Computed values

| crystal | system | method | remark | induced out-of-plane polarisation at a field of 1 MV/cm, in the softer sense [μC/cm2] | capacitive energy density at 1 MV/cm (E ⊥ film plane, softer bias direction) [J/cm³] |
|---|---|---|---|---|---|
| perovskite (SrTiO<sub>3</sub>)_4 containing 1 Sr-site La and 1 Ti-site Al | lowest arrangement found, (111) film at +2% biaxial strain, space group P1, pseudocubic axes a ≤ b ≤ c, single domain at 0 K and fixed strain | r2SCAN+rVV10 with PBEsol's Born charges and ε∞ | this method missed its lab check; functionals disagree on how polar it is; for one orientation of the dopants; seems to include a switch that may be irreversible; the cell is polar, so this may be a frozen ferroelectric's response; r2SCAN+rVV10 missed a lab check of how strain shifts anatase's soft mode; omits the quantum motion that keeps real SrTiO3 non-polar | 14.28 | 5.50 |
| SrTiO<sub>3</sub> crystallized in a perovskite lattice | (001) film clamped to the lattice of SrVO3, space group I4cm, pseudocubic axes a ≤ b, single domain at 0 K and fixed strain | r2SCAN+rVV10 with PBEsol's Born charges and ε∞ | this method missed its lab check; the cell is polar, so this may be a frozen ferroelectric's response; r2SCAN+rVV10 missed a lab check of how strain shifts anatase's soft mode; omits the quantum motion that keeps real SrTiO3 non-polar | 6.47 | 3.59 |